DFT results

Na2CePaS4 (P2/m) was studied in DFT (r2SCAN), where its magnetic moment equals 0.0 μ_B/atom. Within hybrid DFT (HSE06), TlCaBiO4 (Imma) is found to have a calculated lowest direct bandgap of 2.68 eV, a calculated fundamental gap including spin–orbit effects of 2.10 eV and a calculated minimum vertical band gap in the presence of SOC of 2.66 eV.